{"compound": "GaZnCuSe₃ (010)", "space_group": "Cm, No. 8", "system": "d_slab = 4.0 Å", "method": "MS1", "ionization potential [eV]": 5.15}
{"compound": "ordered Mg₀.₅Zn₀.₅Te (110)", "space_group": "I4̄2d, No. 122", "system": "d_slab = 6.7 Å", "method": "r2SCAN", "ionization potential [eV]": 5.73}
{"compound": "Mo₂WSe₆", "system": "neutral molybdenum antisite on the selenium site (Mo_{Se}) (next to 2 Mo and 1 W) in a sheet, 27-atom simulation cell", "method": "LAK", "remark": "doubtful", "ionization potential [eV]": 4.47}
{"compound": "SrBiO2Cl", "space_group": "P21/m", "system": "(010) surface, 4.2 Å film", "method": "HSEsol", "ionization potential [eV]": 6.64}
{"compound": "CdCa₂Sb₂ (100)", "space_group": "Cmc2₁, No. 36", "system": "d_slab = 9.2 Å", "method": "HSE06", "ionization potential [eV]": 4.31}
{"compound": "calcium tungstate (100)", "space_group": "I4₁/amd, No. 141", "system": "d_slab = 7.4 Å", "method": "HSE06", "ionization potential [eV]": 8.65}
{"compound": "SnZrSe₄", "system": "2D sheet", "method": "LDA", "ionization potential [eV]": 6.21}
{"compound": "AlZnAsS (112̄0)", "space_group": "R3m, No. 160", "system": "d_slab = 5.9 Å", "method": "HSE06", "ionization potential [eV]": 6.04}
{"compound": "AlB3N4", "space_group": "R3m", "system": "(11-20) surface, 4.0 Å film", "method": "WC", "ionization potential [eV]": 5.33}
{"compound": "AuNa₂RbO₂ (100)", "space_group": "Pnnm, No. 58", "system": "d_slab = 11.2 Å", "method": "r2SCAN", "ionization potential [eV]": 3.46}
{"compound": "UNI", "space_group": "P4/nmm, No. 129", "system": "2D sheet, 2 layers thick", "method": "LDA+U", "ionization potential [eV]": 4.94}
{"compound": "AlAg₂BO₄ (100)", "space_group": "I4̄, No. 82", "system": "d_slab = 12.0 Å", "method": "HSE12s", "ionization potential [eV]": 6.38}
{"compound": "Cu₂Y₂O₅ (010)", "space_group": "C2/m, No. 12", "system": "d_slab = 7.8 Å", "method": "r2SCAN", "ionization potential [eV]": 4.37}
{"compound": "Bi₂Se₂Te", "space_group": "R3m, No. 160", "system": "2D sheet, 2 layers thick", "method": "PBEsol+D3", "remark": "doubtful", "ionization potential [eV]": 5.02}
{"compound": "ordered Cd₀.₄Zn₀.₆S₀.₄Se₀.₆ (100)", "space_group": "Imm2, No. 44", "system": "d_slab = 4.0 Å", "method": "BEEF-vdW", "ionization potential [eV]": 5.90}
{"compound": "scheelite-type YVO4", "space_group": "I41/a", "system": "(101) surface, 13.7 Å film", "method": "PBEsol", "ionization potential [eV]": 5.97}
{"compound": "silicon monotelluride", "system": "2D sheet", "method": "PBEsol", "ionization potential [eV]": 4.49}
{"compound": "MgTl2Cl4", "space_group": "C2/m", "system": "(001) surface, 15.1 Å film", "method": "r2SCAN", "ionization potential [eV]": 6.39}
{"compound": "RhKCs₂Cl₆ (110)", "space_group": "Fm3̄m, No. 225", "system": "d_slab = 7.4 Å", "method": "r2SCAN", "ionization potential [eV]": 5.58}
{"compound": "silver chloride", "system": "slab model of the (001) surface, about 8 Å thick, with sodium in place of the outermost silver", "method": "BLYP", "ionization potential [eV]": 5.02}
{"compound": "MgK₂GeS₄ (100)", "space_group": "I4̄2m, No. 121", "system": "d_slab = 11.4 Å", "method": "HSE06", "ionization potential [eV]": 6.80}
{"compound": "antifluorite magnesium germanide (111)", "system": "d_slab = 11.0 Å", "method": "r2SCAN", "ionization potential [eV]": 3.35}
{"compound": "NaRbO (100)", "space_group": "P4/nmm, No. 129", "system": "d_slab = 4.0 Å", "method": "BLYP+D3(BJ)", "ionization potential [eV]": 1.39}
{"compound": "SrMg2I6", "space_group": "C2/m", "system": "sheet, 2 layers", "method": "LDA", "ionization potential [eV]": 6.52}
{"compound": "ordered Mg₀.₅Cd₀.₅O (010)", "space_group": "Pmmn, No. 59", "system": "d_slab = 9.0 Å", "method": "HSEsol", "ionization potential [eV]": 5.82}
{"compound": "InSb₃S₆", "space_group": "Cmc2₁, No. 36", "system": "2D sheet, 1-layer slab", "method": "r2SCAN", "ionization potential [eV]": 6.06}
{"compound": "CeS2", "space_group": "P4/nmm", "system": "(100) surface, 4.0 Å film", "method": "HSE06", "remark": "doubtful: this k-mesh is coarse for a metal", "ionization potential [eV]": 7.45}
{"compound": "Si₅C₃ (112̄0)", "space_group": "P3m1, No. 156", "system": "d_slab = 6.3 Å", "method": "r2SCAN", "ionization potential [eV]": 4.79}
{"compound": "ZnBeMgTe₃ (112̄0)", "space_group": "P3m1, No. 156", "system": "d_slab = 4.2 Å", "method": "MS0", "ionization potential [eV]": 5.95}
{"compound": "CdCl2-type CoCl2", "space_group": "R-3m", "system": "sheet, 1 layer", "method": "rev-vdW-DF2", "ionization potential [eV]": 6.38}
{"compound": "TiCs₂Br₅I (100)", "space_group": "I4mm, No. 107", "system": "d_slab = 7.7 Å", "method": "PBEsol", "ionization potential [eV]": 6.12}
{"compound": "PdY₂As₂ (112̄0)", "space_group": "P6₃mc, No. 186", "system": "d_slab = 6.4 Å", "method": "rMS-RPBEl", "ionization potential [eV]": 3.70}